DFT results

| Compound | Symmetry | Case | Theory | Remark | Result |
|---|---|---|---|---|---|
| ordered Ta0.75Nb0.25Co2 | No. 160 | spins ferromagnetic | PBE | - | density of states within about 0.4 eV of the Fermi level 1.428 states/eV per atom; spin polarisation near the Fermi level -4.93 %; largest spin moment on one atom 0.170 μB |
| TiVO4 | Pmn21 | - | LDA | - | density of states within about 0.4 eV of the Fermi level 0.376 states/eV per atom; spin polarisation near the Fermi level 74.20 %; largest spin moment on one atom 0.756 μB |
| MgHgO2 | Amm2 | - | PBE | - | density of states within about 0.4 eV of the Fermi level 0.091 states/eV per atom |
| orthorhombic Cu3Ba2YO7 | - | +0.5% biaxial strain in the (001) plane | PBEsol | - | density of states within about 0.4 eV of the Fermi level 0.322 states/eV per atom; energy relative to the unstrained cell 0.620 meV/atom; mean in-plane stress, positive in tension 1.527 GPa |
| Ti3Cu2Ag | Pmmn | - | LDA | - | density of states within about 0.4 eV of the Fermi level 0.587 states/eV per atom |
| ReMo3S8 | No. 187 | at 1.5 GPa | r2SCAN | - | density of states within about 0.4 eV of the Fermi level 0.239 states/eV per atom |
| antiperovskite AgCu3N | - | - | PBEsol | doubtful | density of states within about 0.4 eV of the Fermi level 0.316 states/eV per atom |
| SnW3Se5Te3 | No. 6 | -4.5% uniaxial strain along [010], other dimensions held | PBE+D3(BJ) | - | density of states within about 0.4 eV of the Fermi level 0.268 states/eV per atom; energy relative to the unstrained cell 22.15 meV/atom; uniaxial stress, positive in tension -7.003 GPa |
| Nb6C5 | No. 12 | on the lattice of Mo6C5 | PBE | - | density of states within about 0.4 eV of the Fermi level 0.325 states/eV per atom |
| TeCr3O8 | No. 6 | - | PBEsol | - | density of states within about 0.4 eV of the Fermi level 0.325 states/eV per atom; spin polarisation near the Fermi level 93.66 %; largest spin moment on one atom 2.268 μB |
| Mo2Zr3Si3 | No. 193 | on the lattice of Zr3Ti2Si3 | revTPSS | - | density of states within about 0.4 eV of the Fermi level 0.570 states/eV per atom |
| ordered Ta0.5Nb1.5VN3 | No. 156 | - | LDA (VWN) | - | density of states within about 0.4 eV of the Fermi level 0.184 states/eV per atom |
| Nb3TiO8 | C2/m | - | LDA | - | density of states within about 0.4 eV of the Fermi level 0.550 states/eV per atom |
| ordered Ti1.5Zr0.5NbN3 | No. 156 | at 4 GPa | WC | - | density of states within about 0.4 eV of the Fermi level 0.421 states/eV per atom |
| Pt3VSe8 | No. 10 | - | PBE+D3(BJ) | - | density of states within about 0.4 eV of the Fermi level 0.388 states/eV per atom; spin polarisation near the Fermi level 49.22 %; largest spin moment on one atom 1.505 μB |
| KAg3Se2 | C2/m | +2.4% biaxial strain in the (010) plane, other dimensions held | PBEsol | doubtful | density of states within about 0.4 eV of the Fermi level 0.057 states/eV per atom |